DFT results

compound & case & method & remark & ⁷¹Ga quadrupolar coupling constant C_Q [MHz] & asymmetry η$_{Q}$ of the quadrupole coupling tensor \\
\hline
low-density amorphous InGaZnO$_{4}$ (5.53 g/cm³) & Ga atom (neighbours O at 1.81, 1.83 and 1.88 Å; H at 1.65 Å; nearest metal Ga at 3.11 Å; 1.65 Å from the defect) at an O vacancy holding one H (charge +1; as H on metal; the missing O was bonded to 3 In and 1 Ga; nearest metals Ga at 1.9 Å, In at 2.2 Å, In at 2.4 Å, In at 2.6 Å and Zn at 3.3 Å) & LAK on r2SCAN geometries & such values missed their lab check; a learned potential made the glass; includes a lasting rearrangement of the glass & -14.7 & 0.33 \\